First-principles data

3C-silicon carbide (space group F-43m), B(C)-B(C) complex, 3C polytype, charge +1, spin 1/2, about Cs symmetry, nucleus: Si with 3 C at 1.88 to 1.89 Å and 1 B at 1.94 Å, 1.94 Å from the atom with the most spin, mean of 2 alike; r2SCAN on HSE06 geometries (remark: probably depends on the cell's size); net spin on the atom (in its Voronoi cell) 0.001 electrons